First-principles data

Calculations on Sr2Sn4Sb3As (Cm, monoclinic) with vdW-DF3-opt1 (remark: doubtful: it includes the strain energy of another functional's geometry) yield a formation energy per atom of -0.50 eV atom⁻¹.

With DFT (r2SCAN), we obtain for TiMo2S5Se (P3m1, trigonal) (remark: doubtful: it includes the strain energy of another functional's geometry) a formation energy per atom of -1.06 eV atom⁻¹.

Calculations on ordered Mg0.5Hg0.5S (Pmn2_1, orthorhombic) with DFT (r2SCAN) yield a formation energy per atom of -0.90 eV atom⁻¹.

Calculations on B2Al2N3As (Cmm2, orthorhombic) with MS1 yield a formation energy per atom of -0.35 eV atom⁻¹.

Calculations on MgYLu2O (P4/mmm, tetragonal) with vdW-DF-cx yield a formation energy per atom of -1.24 eV atom⁻¹.

With DFT (PBEsol), we obtain for Ti4AlSiC2 (P-6m2) a formation energy per atom of -0.83 eV atom⁻¹.

Calculations on In3BP3As (R3m) with DFT (LDA) yield a formation energy per atom of 0.07 eV atom⁻¹.

Calculations on HfFeIrGa (F-43m, cubic) with MACE-MPA-0 (machine-learned potential) yield a formation energy per atom of -0.55 eV atom⁻¹.

With DFT (PBEsol), we obtain for HfNiSi2 (Pmn2_1, orthorhombic) a formation energy per atom of -0.66 eV atom⁻¹.

With DFT (r2SCAN), we obtain for VPt4 (I4/m, tetragonal) a formation energy per atom of -0.39 eV atom⁻¹.

With DFT (r2SCAN), we obtain for Sr2AgAuAsPO8 (Amm2, orthorhombic) a formation energy per atom of -2.00 eV atom⁻¹.

Calculations on NbRuIrCu (Pmmm, orthorhombic) with SevenNet-l3i5 (machine-learned potential) (remark: doubtful: it relaxed to a cell whose proportions differ from the given one's by over 8%) yield a formation energy per atom of -0.23 eV atom⁻¹.

With SCAN+rVV10, we obtain for cinnabar (HgS) (P3221) a formation energy per atom of -0.23 eV atom⁻¹. In the lab, it shows a formation enthalpy of -58 kJ/mol (α).

With DFT (PBEsol), we obtain for Mg4NbPN6 (Cm) a formation energy per atom of -1.01 eV atom⁻¹.

Calculations on Ti2NbAl5 (Pmmm) with DFT (LDA) yield a formation energy per atom of -0.41 eV atom⁻¹.

Calculations on Ta4Zr3TiSi4 (C2/m, monoclinic) with DFT (PBEsol) yield a formation energy per atom of -0.45 eV atom⁻¹.